Calculated properties

With r²SCAN, we obtain for an Alᵢ center in Ru₂Al₃ in I4/mmm (remark: this method missed its lab check on diffusion in compounds; a lower path may exist; uses lower magnetic states in which it wasn't relaxed) a migration energy along the c axis of 1.93 eV and a c-axis diffusion activation energy Q, E_f + Em, stoichiometric composition at 300 °C of 7.22 eV.
Calculations on gaseous RuH2(PF3)2⁻ (doublet, anion of: dihydridobis(trifluorophosphine)ruthenium) with ωB97X-D3(BJ) yield a distance between the central Ru atom and a coordinating H atom of 1.682 Å, a distance between the central Ru atom and a coordinating P atom of 2.145 Å, a H–Ru–H angle of 83 deg, a smallest hydrogen–ruthenium–phosphorus angle of 86 deg, a largest angle subtended at Ru by H and P of 170 deg and a P–Ru–P angle of 104 deg.
With HSE06, we obtain for a Te_Si center in diamond cubic Si (charge +1, 1 unpaired electron) (remark: from a small supercell, whose images affect the defect strongly) a Te–Si distance to the 3 nearest Si neighbors of 2.63 Å, a Te–Si bond-stretching stiffness for each of the 3 Si atoms closest to Te of 3.8 eV/Å², a Te–Si distance (4th nearest Si atom) of 2.63 Å and a bond-stretching force constant k between Te and its 4th closest Si atom of 5.0 eV/Å².
With transition-state theory on r²SCAN+rVV10 (no better than guessing on published processes), we obtain for the initial uptake of RuO4 after the inhibitor 3-hexyne (100 Pa; a layer with a one-molecule gap in each cell wherever it stays) on adsorbate-free Cu(111) against model SiOCH (methylated a-SiO₂, 2.8 Si-bound CH₃ and 1.4 OH per square nanometre) (precursor at 10 Pa) (remark: this method missed its lab check on sticking probabilities; first steps on ideal surfaces, not a film's selectivity; one patch of a glass that a learned potential made; the slab may have a lower form; this approach missed its lab check on selectivity; uptake on Cu(111) may be too high; uptake on SiOCH may be too low) a decadic logarithm of the uptake rate ratio r(Cu(111))/r(SiOCH) at 250 °C of 11.5 and a decadic logarithm of the uptake rate ratio r(Cu(111))/r(SiOCH) at 350 °C of 10.2.
Calculations on a Ge_Ga center in 3C-GaP (charge +1, no free-carrier scattering, 1e20 defects/cm³) with HSE06 (partly with r²SCAN force constants) + T-matrix and Boltzmann transport (remark: the same calculation in r2SCAN missed its lab check on dopants that give free carriers; the defect's scattering is probably a little low) yield a relative decrease in lattice thermal conductivity κL at 300 K of 8.3 % and a defect-induced thermal resistivity at 300 K of 0.79 m K/kW.
Calculations on the gas-phase ion-pair formation e⁻ + Si(OH)(OEt)2 → Si(OH)(OEt)⁺ + OEt⁻ + e⁻ with ωB97M-V//ωB97X-D3(BJ) (remark: not checked against measurements) yield a thermochemical onset at 0 K of 9.74 eV.
Calculations on an O atom (bonded to 1 In, 2 Ga and 1 Zn; 3.10 Å from the defect) at interstitial H (charge -1; as a hydroxyl; nearest metals Zn at 2.2 Å, Ga at 2.4 Å, Ga at 2.6 Å, In at 2.7 Å and Ga at 3.1 Å) in glassy InGaZnO₄ with r²SCAN (remark: such values missed their lab check; a learned potential made the glass; the structure isn't a minimum in HSE06; metals trap two of the electrons, and in HSE06 such forms are almost never as stable as charge +1; includes a lasting rearrangement of the glass) yield a ¹⁷O quadrupolar coupling constant C_Q of -3.09 MHz and an asymmetry parameter η of the electric field gradient tensor of 0.52.
Calculations on FE HfO₂(111) (Pca2_1) between (111)-oriented iridium plates with no voltage across them (6 cation planes thick, fcc Ir strained to fit the film, abrupt single-domain model, polarization counted from cubic fluorite, planes counted from the interface that the polarization points away from) with r²SCAN+rVV10 (remark: not checked against measurements) yield an average cation Bader charge in cation layer 1 of 2.60 e, an average cation Bader charge in cation layer 2 of 2.66 e, an average cation Bader charge in cation layer 3 of 2.66 e, an average cation Bader charge in cation layer 4 of 2.66 e, an average cation Bader charge in cation layer 5 of 2.66 e and an average cation Bader charge in cation layer 6 of 2.55 e.
Calculations on isolated Al(ads) at step B (triangular microfacet) of Cu(111) with transition-state theory on PBEsol with r²SCAN+rVV10's prefactor (remark: the same calculation in r2SCAN+rVV10 missed its lab check on barriers; the adatom is metastable, as it's lower once it enters or rearranges the surface; only a scale, as the barrier is under 3 kT) yield a terrace hopping rate per path at 25 °C of 4.7e+11 s⁻¹, a terrace hopping rate per path at 100 °C of 6.7e+11 s⁻¹, a terrace hopping rate per path at 250 °C of 9.9e+11 s⁻¹ and a terrace hopping rate per path at 400 °C of 1.2e+12 s⁻¹.
Calculations on the gas-phase dissociative electron attachment e⁻ + AlMe3(CO) → AlMe3⁻ + CO with ωB97M-V//ωB97X-D3(BJ) (remark: not checked against measurements) yield a thermochemical onset at 0 K of 0.46 eV.
With HSE06 on r²SCAN+rVV10 geometries, we obtain for Pca2₁ ZrO₂ with Sc on 6.25% and Nb on 6.25% of the cation sites (stress-free, one quasi-random Zr28Sc2Nb2O64 cell, uniform polarization reversal with the polar and spacer layers swapping roles) (remark: not checked against measurements; may be too low, as this method's own top may lie elsewhere; another path to the same state is lower) a polarization reversal barrier of 39.5 meV per formula unit.
Calculations on an adlayer of OH on Si-terminated HfSi(210) (axes b < c < a) (1.07 nm² cell) with rev-vdW-DF2 (remark: lies above a mixture of thinner and denser layers in rev-vdW-DF2) yield a φ (coverage 5.6 nm⁻²) of 4.45 eV, a Bader net charge per adsorbed species (mean) at 5.6/nm² of -0.64 e, a φ (coverage 11.2 nm⁻²) of 4.51 eV and a Bader net charge per adsorbed species (mean) at 11.2/nm² of -0.67 e.
With r²SCAN, we obtain for a free-standing 1.32 nm thick (111) film of Rh in Fm-3m (6 atomic layers, 300 K, current along [1-21]) (remark: not checked against measurements; magnetic here, unlike the bulk, perhaps spuriously; functionals differ widely on its moments) a Sharvin conductance per unit width with EF shifted by -0.2 eV of 32.8 G₀/nm, a Sharvin conductance per unit width with EF shifted by -0.1 eV of 31.9 G₀/nm, a Sharvin conductance per unit width with EF shifted by +0.1 eV of 30.0 G₀/nm and a Sharvin conductance per unit width with EF shifted by +0.2 eV of 30.5 G₀/nm.
Calculations on the second transition state in the aqueous cleavage of the Sn-O bond of Sn(OH)3-OSn(OH)2CH3 (a cluster model of a tin-oxo resist) by HCl (3 further explicit waters, etchant at 1 mol/L, its parts already together, a path on which the metal first binds the new group; at this point: Sn-O breaks) with B3LYP-D4/C-PCM yield an interatomic distance r(Sn-O) for the bond to the departing group of 3.040 Å and a magnitude of the imaginary frequency ν‡ of 70 1/cm.
Calculations on interstitial hydrogen in amorphous indium gallium oxide (In:Ga = 1:2) (charge -1, with H bonded to Ga at 1.52 Å, Ga at 1.89 Å, and 2.31 Å from the nearest O) with r²SCAN (remark: a learned potential made the glass; this method's wavenumbers just missed their lab check) yield an ω_max of H (harmonic) of 2132 1/cm and a Bader charge of H of -0.42 e.
Calculations on ClF3 adsorbed on bare NiSi(010), in the setting Pnma, whose b is the shortest axis (coverage 0.89 per nm², reacted: split into Cl (on Si) and 3 × F (on Si), 3 Cl-F bonds opened) with r²SCAN+rVV10 (remark: the thin slab distorts; the surface is metastable, as it has a lower form) yield a net atomic (Bader) charge on the original adsorbate atoms of -3.37 e and an adsorbate-induced work-function shift, Δφ of 0.66 eV.
With HSE06//r²SCAN+rVV10, we obtain for the reaction O(surface) + H2S(g) → S(surface) + H2O(g) on rearranged form of bare monoclinic HfO2(001), after replacing 8.5 O per nm² by S (1.05 nm² cell) (remark: not checked against measurements; a rebuilt layer, which a real surface needn't reach) an average reaction energy from zero to this coverage of 0.24 eV and an interval-averaged reaction energy (coverage from 5.7/nm² to the current coverage) of 0.80 eV.
Calculations on Pca2₁ HfO₂ with La on 12.5% and Mo on 6.25% of the cation sites (stress-free, one quasi-random Hf26La4Mo2O64 cell, uniform polarization reversal with oxygen crossing the cation planes, through Pbcm) with r²SCAN+rVV10 (remark: this method missed its lab check; real films switch at far lower fields) yield an Ec,int from the path's maximum slope, forward direction of 17.2 MV/cm and an intrinsic coercive field from the maximum slope of the switching path, backward of 22.2 MV/cm.
With r²SCAN + T-matrix and Boltzmann transport, we obtain for a Ta_Ga center in beta-Ga₂O₃ in C2/m (octahedral Ga site, charge +2, no free-carrier scattering, 1e20 defects/cm³, averaged over directions) (remark: this method missed its lab check on dopants that give free carriers) a κL (300 K, defect mass perturbation only) of 15.9 W/m·K.
With ωB97M-V//ωB97X-D3(BJ), we obtain for gaseous RuCp(CO)2 (name: dicarbonyl(cyclopentadienyl)ruthenium) a weight of Ru-centered 4d orbitals in the relaxed anion's excess-electron orbital of 78 %, a weight of Ru-centered 5s orbitals in the relaxed anion's excess-electron orbital of 11 %, a weight of C-centered 2p orbitals in the relaxed anion's excess-electron orbital of 7 % and an rms radius of the added electron's orbital at the anion equilibrium geometry of 1.4 Å.
Calculations on rock salt GaN with Lu on 25% of the cation sites (stress-free, one quasi-random Ga36Lu12N48 cell) with PBEsol (remark: not checked against measurements) yield an a-axis length of 4.376 Å.
Calculations on an N atom (bonded to 6 Ti at 1.97 to 2.46 Å; 2.1 Å from the defect's centre; 4.0 Å into the electrode from the electrode's outer plane) at interstitial O (3.2 Å into the electrode from the electrode's outer plane) in a stack of metal-insulator-metal stack (amorphous HfO₂, TiN(001) electrodes) with r²SCAN ΔSCF (remark: atoms' shifts narrowly missed their lab check; one small model of the interface; the stack has a lower, rebuilt form) yield a XPS binding-energy shift of N 1s from the same atom's defect-free value of -0.78 eV.
Calculations on the reaction O-H* + Ru(dmbd)(CO)3 → O-Ru(CO)3(dmbd·H)* (Ru(dmbd)(CO)3 = tricarbonyl(2,3-dimethylbutadiene)ruthenium) on native oxide of Co metal (wurtzite CoO(0001) model, 5.7 bridging OH groups per nm²) (1.40 nm² cell, gas at 10 Pa) with transition-state theory on r²SCAN+rVV10 (remark: this method missed its lab check on sticking probabilities; a lower path may exist; with estimated vibrations) yield a log10 of the first-order pre-exponential factor for reaction of the adsorbed species in s⁻¹ at 250 °C of 11.8 and a log10 of the rate constant from the adsorbed state in s⁻¹ at 250 °C of -3.6.
Calculations on an ordered monolayer of the alkyne C10H18 (R-C≡CH → RCC* + ½ H2, R = octyl) on bare Mo(110) surface (4.09 molecules per nm², 2 per cell) with BEEF-vdW on rev-vdW-DF2 geometries (remark: this kind of calculation missed its lab check; such changes were mostly too negative) yield a coating-induced work function change of -0.71 eV.
With r²SCAN, we obtain for wurtzite GaN with Sc on 16.7% of the cation sites (stress-free, one quasi-random Ga40Sc8N48 cell) (remark: not checked against measurements) an ε⊥^S (static, E ⊥ c) of 10.19 and a static dielectric tensor component ε33 at fixed strain of 11.78.
With RPBE on r²SCAN geometries, we obtain for As on Au's site at the top of the slip by 1/6[11-2] on (111) in Au in Fm-3m (remark: not checked against measurements) a segregation energy at the site closest to the fault plane (negative = bound) of -0.041 eV.
Calculations on the gas-phase dissociation FeCp(SiH3)(CO) → Fe(SiH3)(CO) + Cp with B2GP-PLYP-D3(BJ)//ωB97X-D3(BJ) (remark: not checked against measurements; spin-contaminated) yield a D_0 of 3.36 eV.
With r²SCAN+rVV10 with HSE06 band edges, we obtain for Ru on In's site in In3AlAs4 in P-43m (an ordered alloy, with the pure elements as reservoirs) (remark: not checked against measurements) a defect formation energy at mid-gap of 2.19 eV and a most stable charge state with the Fermi level at midgap of 1 e.
With r²SCAN-D4//ωB97X-D3(BJ), we obtain for gaseous HfCp2(NH2)2 (name: diamidobis(cyclopentadienyl)hafnium) (remark: not checked against measurements) a vertical ionization energy of 7.02 eV and an adiabatic ionization energy of 6.93 eV.
Calculations on a Zn atom (neighbours O at 1.89, 1.97 and 2.01 Å; nearest metal In at 2.77 Å; 4.78 Å from the defect) with the most spin in its sphere at an O vacancy holding one H (charge 0; as H on metal; the missing O was bonded to 1 In, 1 Ga and 2 Zn; nearest metals Ga at 1.6 Å, Zn at 1.9 Å, In at 2.6 Å, Zn at 2.6 Å and Zn at 3.6 Å) in amorphous phase of In-Ga-Zn-O with 1:3:2 cation stoichiometry with r²SCAN (remark: not checked against measurements; a learned potential made the glass; it may ionize in a larger cell; the isotropic part lacks core polarization; this form is never the stable one in HSE06) yield a contact hyperfine coupling to the Zn-67 nucleus of 384 MHz, a ⁶⁷Zn hyperfine coupling Axx (smallest-magnitude principal value) of 372 MHz, an intermediate-magnitude principal value of the ⁶⁷Zn hyperfine tensor of 375 MHz and a principal value of A(⁶⁷Zn) with the largest magnitude of 406 MHz.
Calculations on a pair of neutral F and Al atoms in vacuum (lowest electronic state found, relative to the separate atoms) with scalar-relativistic ωB97M-V (remark: not checked against measurements) yield an interatomic potential at 0.1 Å of 8854.4 eV, an interatomic potential at 0.125 Å of 6217.2 eV, an interatomic potential at 0.15 Å of 4598.1 eV, an interatomic potential at 0.2 Å of 2776.3 eV, an interatomic potential at 0.25 Å of 1790.3 eV and an interatomic potential at 0.3 Å of 1191.8 eV.
With HSE06 ΔSCF on r²SCAN+rVV10 geometries, we obtain for a C atom (in C4H12NOSi; bonded to 3 H and O) of the adsorbed product of the step O-SiMe2(NMe2)* + N2O → O-SiMe(NMe2)(OMe)* + N2 (earlier: SiMe2(NMe2)2 binds at O-H and loses NMe2 as HNMe2) on (101) surface of α-cristobalite SiO₂ with a single-silanol density of 4.9 nm⁻² (coverage 0.61 per nm²) (remark: not checked against measurements; the product may have lower forms) a ΔBE(C 1s) relative to C bonded to 3 H and 1 Si in Me2Si(NMe2)2(g) of 2.80 eV.